- amorphous phase of In-Ga-Zn-O with 4:1:1 cation stoichiometry, O atom (bonded to 1 In and 3 Zn; 3.38 Å from the defect) at an O vacancy with one H 4.2 Å away (charge -1; as H on metal; the missing O was bonded to 1 In and 2 Ga; the metals nearest to the vacant site are Zn at 1.7 Å, In at 1.8 Å, In at 2.3 Å, In at 2.4 Å and Ga at 3.5 Å): HSE06 on r2SCAN geometries (remark: such values missed their lab check; a learned potential made the glass; metals trap two of the electrons, and in HSE06 such forms are almost never as stable as charge +1) ¹⁷O quadrupolar coupling constant C_Q 1.26 MHz
- Ti(CH₃)Cl₃* dissociation to Ti(CH₂)Cl₃* and H* on CH₃-precovered (8.8 nm⁻²), Si-terminated C54-TiSi₂(111), surface cell area 1.36 nm²: rev-vdW-DF2 (remark: this method missed its lab check on clean surfaces' barriers; the surface itself rearranges; an adsorbed state may be short-lived; it may split as it lands; the layer rearranges into a higher form than its reference, and a lower one may exist; may include a further rebuilding of the surface) activation energy from the adsorbed reactant 2.14 eV
- a-GaZnO (Ga:Zn = 1:1), O atom (bonded to 2 Ga and 1 Zn at 1.87 to 2.01 Å), quenched, defect-free, sample ID 8: LAK on r2SCAN geometries (remark: such values missed their lab check; a learned potential made the glass) ¹⁷O quadrupolar coupling constant C_Q -2.89 MHz
- a single Cu adatom on Ag(100): transition-state theory on RPBE with r2SCAN+rVV10's prefactor (remark: the same calculation in r2SCAN+rVV10 missed its lab check on barriers) rate constant k_hop(25 °C) per path, easiest direction 860 s⁻¹, rate constant k_hop(100 °C) per path, easiest direction 75000 s⁻¹, rate constant k_hop(250 °C) per path, easiest direction 1.2e+07 s⁻¹, rate constant k_hop(400 °C) per path, easiest direction 2e+08 s⁻¹
- graphene-supported single Ga adatom: r2SCAN+rVV10 (remark: this method missed its lab check on barriers) adatom migration barrier for hopping in the most favourable direction 0.102 eV
- α-Ga2O3 (R-3c) with W on 3.12% of the Ga sites (1.3×10²¹ cm⁻³), periodic array of neutral dopants, at the undoped r2SCAN lattice, site symmetry 3, no spin-orbit coupling: TASK on r2SCAN geometries (remark: not checked against measurements) fraction of the conduction band edge state on tungsten 0.7 %, conduction band edge spin splitting (minority minus majority) 0.053 eV
- 180° ferroelectric domain wall parallel to (010) in the polar orthorhombic (Pca2_1) phase of Hf₀.₅₀₀Zr₀.₅₀₀O₂, tetragonal component switched, polar layers matched across the boundary, locally orthorhombic Pbca, one sample of random alloy disorder on 168 sites: PBEsol on r2SCAN+rVV10 geometries (remark: not checked against measurements) γDW -24 mJ/m²
- reaction SiH2I2* → SiH2I* + I* on Si-terminated PtSi(011) (axes b < a < c) precovered with 3.8 CH3 per nm², surface cell area 1.58 nm²: harmonic transition-state theory on r2SCAN+rVV10//rev-vdW-DF2 (remark: the same calculation in rev-vdW-DF2 missed its lab check on clean surfaces' barriers) lg(k_fwd/s⁻¹) at 200 °C 11.7, lg(k_fwd/s⁻¹) at 300 °C 11.8, lg(k_fwd/s⁻¹) at 400 °C 11.9, lg(k_rev/s⁻¹) at 300 °C, site-normalised, unit coverages -4.1, decadic logarithm of the reactive sticking coefficient at 300 °C in the absence of blocking by the layer -0.3